One impact of a neutral 25 eV Cl atom on reconstructed bare β-Si3N4(0001) (perpendicular impact aimed 0.1 Å from the highest Si atom, trajectory 0.10 Å from an Si lying 0.6 Å below the top and 1.66 Å from an N at the top, slab temperature 0 K, depth increasing into the slab from zero at the host's highest atom, negative above it) was studied in r2SCAN molecular dynamics (remark: one trajectory, not a mean), where its net potential-energy increase ΔEp after 63.7 fs equals 18.56 eV, its net potential-energy increase ΔEp after 96.8 fs equals 14.63 eV, its net potential-energy increase ΔEp after 173 fs equals 10.53 eV, its net potential-energy increase ΔEp after 200.7 fs equals 7.85 eV, its net potential-energy increase ΔEp after 225.7 fs equals 6.52 eV and its net potential-energy increase ΔEp after 295.9 fs equals 5.39 eV.

The recoil ejection of Ni from the surface of bare NiSi(010), in the setting Pnma, whose b is the shortest axis (kick along the outward normal to Ni, 3 Ni-Ni and 4 Ni-Si bonds to the surface, 0.03 Å below the highest atom, 1.13 nm² cell at 0 K, one trajectory at 7.637 eV recoil) was studied in r2SCAN molecular dynamics, where its net potential-energy increase ΔEp after 109.9 fs equals 5.79 eV, its net potential-energy increase ΔEp after 141.7 fs equals 6.09 eV and its net potential-energy increase ΔEp after 185.42 fs equals 6.25 eV.

One impact of a neutral 50 eV Ar atom on bare Cu(111) surface (angle to normal: 75°, impact parameters: 1.68 Å and 0.98 Å (two top-layer Cu atoms), slab temperature: 0 K, depth origin: topmost host atom, positive downward) was studied in r2SCAN molecular dynamics (remark: one trajectory, not a mean), where its net potential-energy increase ΔEp after 0.8 fs equals -0.03 eV, its net potential-energy increase ΔEp after 5 fs equals -0.03 eV, its net potential-energy increase ΔEp after 9.2 fs equals -0.03 eV, its net potential-energy increase ΔEp after 13.4 fs equals -0.03 eV, its net potential-energy increase ΔEp after 17.6 fs equals -0.02 eV and its net potential-energy increase ΔEp after 21.8 fs equals 0.00 eV.

The recoil ejection of AlF2 from the surface of rearranged form of amorphous Al2O3 with OH, then modified (added HF: 5.4 per nm²) (kick along the outward normal to the group AlF2 as a whole, which has 2 Al-O and 1 Al-F bonds to the surface and whose Al lies 1.29 Å below the highest atom, 1.11 nm² cell at 0 K, one trajectory after a recoil of 10.2 eV) was studied in r2SCAN molecular dynamics (remark: may be off, as the trajectory didn't conserve energy well; a learned potential made the glass), where its net potential-energy increase ΔEp after 10.3 fs equals 1.25 eV, its net potential-energy increase ΔEp after 20.8 fs equals 2.72 eV, its net potential-energy increase ΔEp after 32.8 fs equals 3.72 eV, its net potential-energy increase ΔEp after 47.8 fs equals 4.51 eV, its net potential-energy increase ΔEp after 65.8 fs equals 5.53 eV and its net potential-energy increase ΔEp after 98.17 fs equals 4.66 eV.

One impact of a neutral 25 eV Xe atom on single-layer MoS2 nanosheet (normal incidence, aimed 0.1 Å from the highest Mo atom, path passing 1.77 Å from one top S and 1.80 Å from another, slab at 0 K, depth below the host's highest atom (negative above)) was studied in r2SCAN molecular dynamics (remark: one trajectory, not a mean), where its net potential-energy increase ΔEp after 111.6 fs equals 18.98 eV, its net potential-energy increase ΔEp after 196.6 fs equals 18.57 eV, its net potential-energy increase ΔEp after 230.5 fs equals 14.51 eV, its net potential-energy increase ΔEp after 255.4 fs equals 12.84 eV, its net potential-energy increase ΔEp after 303.7 fs equals 12.90 eV and its net potential-energy increase ΔEp after 346.1 fs equals 11.53 eV.

Within r2SCAN molecular dynamics, one impact of a neutral 25 eV Kr atom on reconstructed F-terminated a-SiO2 surface (normal incidence at 0 K, aimed 0.1 Å off the highest Si, the path missing an F 0.8 Å above the top by 0.89 Å and an Si 0.4 Å below the top by 0.10 Å, z measured downward from the host's highest atom, negative above it) (remark: the total energy wasn't well conserved; one trajectory, not a mean; a learned potential made the glass) is found to have a net potential-energy increase ΔEp after 57.6 fs of 12.80 eV, a net potential-energy increase ΔEp after 97.9 fs of 14.40 eV, a net potential-energy increase ΔEp after 139.5 fs of 15.82 eV, a net potential-energy increase ΔEp after 179.7 fs of 15.21 eV, a net potential-energy increase ΔEp after 263.7 fs of 12.86 eV and a net potential-energy increase ΔEp after 305.7 fs of 12.67 eV.

One impact of a neutral 50 eV Ar atom on Si(100)-(2×1), with one Br on each dimer atom (incident along the normal, aimed at a point 0.1 Å from the highest Si atom, on a line that passes 0.77 Å from Br 2.1 Å above the top and 0.10 Å from Si at the top, slab at 0 K, depths below the host's highest atom, negative above it) was studied in r2SCAN molecular dynamics (remark: one trajectory, not a mean), where its net potential-energy increase ΔEp after 190.8 fs equals 28.17 eV and its net potential-energy increase ΔEp after 524.9 fs equals 21.21 eV.

The recoil ejection of GaF from the surface of a-InGaZnO4 with OH (reconstructed), OH → F at 6.9 nm⁻² (kick along the outward normal to the group GaF as a whole with ligands that it shared with its neighbours, which has 3 Ga-O, 1 Ga-F and 1 F-In bonds to the surface and whose Ga lies 1.70 Å below the highest atom, 1.16 nm² cell at 0 K, one trajectory after a recoil of 14.17 eV) was studied in r2SCAN molecular dynamics (remark: a learned potential made the glass), where its net potential-energy increase ΔEp after 9.58 fs equals 1.82 eV, its net potential-energy increase ΔEp after 20.52 fs equals 3.67 eV, its net potential-energy increase ΔEp after 32.73 fs equals 5.71 eV, its net potential-energy increase ΔEp after 46.6 fs equals 7.06 eV, its net potential-energy increase ΔEp after 61.71 fs equals 7.97 eV and its net potential-energy increase ΔEp after 78.16 fs equals 9.26 eV.

One impact of a neutral 50 eV Ar atom on bare (100) face of Si0.5Ge0.5 reconstructed into a p(2×2) pattern of tilted dimers (incidence: normal, impact parameters: 0.68 Å (Ge, 4.4 Å deep) and 1.25 Å (Si, 5.8 Å deep), slab temperature: 0 K, depth origin: topmost host atom, positive downward) was studied in r2SCAN molecular dynamics (remark: one trajectory, not a mean), where its net potential-energy increase ΔEp after 0.8 fs equals -0.04 eV, its net potential-energy increase ΔEp after 5 fs equals 0.01 eV, its net potential-energy increase ΔEp after 9.2 fs equals 0.29 eV, its net potential-energy increase ΔEp after 13.4 fs equals 1.14 eV, its net potential-energy increase ΔEp after 17.7 fs equals 2.83 eV and its net potential-energy increase ΔEp after 22 fs equals 4.68 eV.

One impact of a neutral 25 eV F atom on bare (-111)-oriented monoclinic HfO2 surface (incidence along the normal, b = 1.69 Å to O at the top and b = 0.10 Å to Hf at depth 0.9 Å below the top, aimed 0.1 Å from the highest Hf atom, slab at 0 K, depths referenced to the host's highest atom, positive below, negative above) was studied in r2SCAN molecular dynamics (remark: the pseudopotentials make the closest collision's repulsion too high; the total energy wasn't well conserved; one trajectory, not a mean), where its net potential-energy increase ΔEp after 28.7 fs equals 0.31 eV, its net potential-energy increase ΔEp after 33.6 fs equals 2.15 eV, its net potential-energy increase ΔEp after 38.7 fs equals 3.03 eV, its net potential-energy increase ΔEp after 80.8 fs equals 6.83 eV and its net potential-energy increase ΔEp after 499.6 fs equals 3.18 eV.

The recoil ejection of MoH from the surface of pristine Mo(110) after an uptake of 14.3 H atoms nm⁻² (outward-normal kick to the whole MoH group incl. shared ligands, 10 Mo-Mo, 2 Mo-H and 2 H-Mo bonds to the surface, Mo 1.08 Å below the highest atom, 0.84 nm² cell, 0 K, single trajectory at 8.426 eV recoil) was studied in r2SCAN molecular dynamics, where its net potential-energy increase ΔEp after 13.99 fs equals 1.10 eV, its net potential-energy increase ΔEp after 27.19 fs equals 2.31 eV, its net potential-energy increase ΔEp after 42 fs equals 3.39 eV, its net potential-energy increase ΔEp after 60.69 fs equals 4.69 eV, its net potential-energy increase ΔEp after 80.46 fs equals 5.79 eV and its net potential-energy increase ΔEp after 109.06 fs equals 6.90 eV.

The recoil ejection of Cl from the surface of AlN(0001), with NH2 on three in four of the top Al atoms and NH3 on the rest, then modified (NH2 replaced by Cl: 1.0 per nm²) (single recoil event of 6.736 eV, Cl knocked outward at 0° to the surface normal, starting 0.22 Å below the highest atom, 1 Cl-Al bond to the substrate, 1.00 nm² supercell at 0 K) was studied in r2SCAN molecular dynamics, where its net potential-energy increase ΔEp after 8.78 fs equals 0.48 eV, its net potential-energy increase ΔEp after 17.78 fs equals 1.04 eV, its net potential-energy increase ΔEp after 26.78 fs equals 1.51 eV, its net potential-energy increase ΔEp after 37.28 fs equals 1.97 eV, its net potential-energy increase ΔEp after 46.28 fs equals 2.28 eV and its net potential-energy increase ΔEp after 58.28 fs equals 2.67 eV.